DFT results

According to DFT-r2SCAN, the monoclinic HgIn2Te2 (001) surface (P21/m) has a specific surface energy of 0.22 J/m2.
According to derived from diffusion Monte Carlo on cohesion (with LDA's fixed nodes) and from the RPA on formation and cohesion (on r2SCAN's orbitals), Ba2Te3 (P-1) has a cohesive energy missed by the RPA of 0.17 eV/atom.
According to QSGW, monoclinic ordered CdGeAs1.5P0.5 (C2) has a calculated E_gap of 0.88 eV.
According to revTPSS, orthorhombic La2Os (Pnma) has a formation energy per atom of 0.01 eV/atom.
At the DFT-r2SCAN level, CaNiSi3 (I4mm) shows a total magnetic moment per atom of 0.00 Bohr magnetons per atom.
According to r2SCAN+U+rVV10, alpha-MnMoO4 (C2/m) has a maximum on-site magnetic moment of 4.15 μ_B, a magnetization of 0.00 T and an energy of the lowest non-ferromagnetic order relative to the ferromagnetic state of -5 meV per magnetic atom.
At the DFT-r2SCAN level, the tetragonal Zr2Ir (211) surface (I4/mcm) shows an electron work function of 3.94 eV.
According to r2SCAN+rVV10, the (102) surface of AgCd2GaSe4 (I-42m) has a specific surface energy of 0.49 J/m2.
At the DFT-HSE06 level, trigonal Sc2TeO6 (scandium tellurate) (P321) shows a calculated E_gap of 4.96 eV.
At the DFT-HSE06 level, Ni2GeO4 (Fd-3m) shows a calculated E_gap of 3.94 eV.
At the DFT-r2SCAN level, orthorhombic Ti3MoGa2 (Cmmm) shows a modulus of rigidity of 73 GPa and a Young's modulus (Y) of 188 GPa.
At the DFT-r2SCAN level, Fe3Co4Ga (Im-3m) shows a compression modulus of 204 GPa.